DFT (PBEsol) run on ZrTi3Si4 (Pmm2) finished: formation energy = -0.6 eV atom⁻¹
MACE-MPA-0 (machine-learned potential) run on 1T-VSe2 (P-3m1) (remark: doubtful: it includes the strain energy of another functional's geometry) finished: formation energy = -0.7 eV atom⁻¹
HSE06 hybrid DFT run on trigonal ordered Si0.1875Ge0.8125 (P3m1, no. 156) finished: calculated minimum direct band gap = 0.696 eV
PET-OMAD-S (machine-learned potential) run on cubic SnZrO3 (Pm-3m, no. 221), on the lattice of PbZrO3 finished: modulus of rigidity (Hill average) = 70.78 GPa, Hill Young's modulus EH = 184.4 GPa, second-order elastic constant C11 = 303.7 GPa, second-order elastic constant C12 = 81.86 GPa, second-order elastic constant C44 = 51.97 GPa, polycrystalline Poisson's ratio ν (Hill average) = 0.303
DFT (PBEsol) run on hexagonal CoAl (P-6m2, no. 187) finished: average DOS within approximately ±0.2 eV of the Fermi level = 0.675 states/eV per atom, average vF = 4.357 10⁵ m/s, degree of spin polarisation around EF = -10.67 %, maximum atom-resolved spin moment = 0.634 μ_B
DFT (PBEsol) run on orthorhombic CoPdB (Ima2, no. 46) finished: average DOS within approximately ±0.2 eV of the Fermi level = 0.945 states/eV per atom, degree of spin polarisation around EF = -43.76 %, maximum atom-resolved spin moment = 0.686 μ_B
SevenNet-l3i5 (machine-learned potential) run on TaMoC2 (P-3m1) finished: atomic volume = 11 Å^3/atom
WC run on Ti2SiGe3 (C2221) (remark: doubtful: it includes the strain energy of another functional's geometry) finished: energy relative to the ordered C2 structure = -5.230 meV per atom
PET-OMat-S (machine-learned potential) run on monoclinic ordered PbS0.25Se0.25Te0.5 (C2, no. 5) finished: formation energy = -0.5 eV atom⁻¹
revPBE run on tetragonal TaNbCN (P4/mmm, no. 123), -1.2% biaxial strain in the (100) plane finished: average DOS within approximately ±0.2 eV of the Fermi level = 0.399 states/eV per atom, average vF = 8.526 10⁵ m/s
DFT-LDA run on ZnSiN2 (R-3m), +5.4% shear strain between [0001] and [11-20] finished: direction-averaged hole mass mh (harmonic mean) = 0.645 m0, E_strain = 6.945 meV per atom, σ_shear = 4.819 GPa
DFT-LDA run on orthorhombic PtSi (Pnma, no. 62), at 12 GPa finished: average DOS within approximately ±0.2 eV of the Fermi level = 0.221 states/eV per atom
DFT (PBE) run on cubic IrCoAl2 (Fm-3m, no. 225), +2% uniaxial strain along [111] finished: average DOS within approximately ±0.2 eV of the Fermi level = 0.396 states/eV per atom, average vF = 3.521 10⁵ m/s
RPBE+D3 run on K4Cl3Br (R-3m), +1% biaxial strain in the (0001) plane finished: average electron effective mass = 0.44 m0
DFT (PBEsol) run on tetragonal CaIn2Si2 (P4mm, no. 99), +0.5% uniaxial strain along [001] finished: unit cell dimension a = 4.345 angstrom, c = 7.190 angstrom, ρ = 3.987 g/cc, ⟨dNN⟩ = 2.778 angstrom, smallest first-neighbour distance of silicon = 2.688 angstrom, distance from Si to its farthest first-shell neighbor = 3.169 angstrom
PBE+D3(BJ) run on CdI2-type HfS2 finished: atomic volume = 22 Å^3/atom